Simulation summary

Within DFT-r2SCAN, the Al1 Ge1 N1 O2 (111) surface (Cc) (remark: may be polar) is found to have a surface energy σ of 1.76 J m⁻².
Within DFT-PBEsol, the (211) surface of Ag3In8Ga (P422) is found to have a surface energy σ of 0.62 J m⁻².
TlGdTi2O6 (Pmn21) was studied in DFT-r2SCAN, where its mass density equals 7.63 g/cm^3, its energy relative to the most stable decomposition products equals 141 meV/atom and its atomization energy per atom equals 6.21 eV atom⁻¹.
Within r2SCAN+rVV10, As4 Hg4 Ni1 P6 (F4̄3m) is found to have a net magnetization of 0.00 μ_B/atom.
Mo1 Na1 O2 (P6₃/mmc) was studied in r2SCAN+U, where its largest atom-resolved magnetic moment equals 1.76 μB, its magnetization equals 0.00 T and its energy by which FM order is favored over the best competing order equals -120 meV per magnetic atom.
Within DFT-r2SCAN, Ag2 Ca1 O4 (I4₁/a) is found to have a modulus of rigidity (G) of 49 GPa and an E of 129 GPa.
Within DFT-r2SCAN, Al1 Mo1 Si1 (P3₁12) is found to have a volume per atom of 14.2 Å³/atom.
Hg3 Pb2 (I4̄3d) was studied in a learned potential, on a structure that the potential relaxed and DFT didn't, where its MLIP-relaxed volume (no DFT relaxation) equals 28.16 Å³/atom, its E_f (MLIP energy and geometry, not DFT-relaxed) equals 0.149 eV atom⁻¹ and its machine-learned force field energy above the hull of competing phases (MLFF-optimised geometry, not optimised by DFT) equals 149 meV/atom.
Within DFT-r2SCAN, Cd1 Cu2 Ge1 Se2 Te2 (C2) is found to have a computed Kane energy EP of the lowest direct interband transition of 1.93 eV.
Within phonons at Γ and the response to a field (r2SCAN), Zn2AuInSn2Te8 (P-4) (temperature: 600, bands: hse06, carriers: electrons, doping: 19) is found to have a zero-frequency dielectric constant ε(0) given to AMSET of 13.6 and an effective polar optical phonon energy ħω_po of 17 meV.
Within r2SCAN+U, FeVO4 (P-1) is found to have a mass density of 4.73 g/cm^3 and an energy relative to the most stable decomposition products of 31 meV/atom. As measured, FeVO4 (phase not stated) has a density of 3.65 g/cm³ (crystalline phase).
Sc2Mo7C9 (P-6m2) was studied in DFT-r2SCAN, where its modulus of rigidity (G) equals 187 GPa and its E equals 468 GPa.
Within DFT-HSE06, Mn1 P5 Si1 (P1̄) is found to have a computed smallest direct gap of 1.33 eV.
Ag2AlBTe4 (I-4) was studied in DFT-HSE06, where its computed energy gap equals 2.04 eV.
Al1 Fe2 Si3 (P2₁/c) was studied in DFT-r2SCAN, where its mass density equals 4.77 g/cm^3, its energy relative to the most stable decomposition products equals 87 meV/atom and its atomization energy per atom equals 4.68 eV atom⁻¹.
Within r2SCAN+rVV10, Na1 S2 Th1 (R3̄m) is found to have a mass density of 5.65 g/cm^3, an energy relative to the most stable decomposition products of 82 meV/atom, an atomization energy per atom of 5.28 eV atom⁻¹ and a DOS at EF of 0.64 per eV per atom.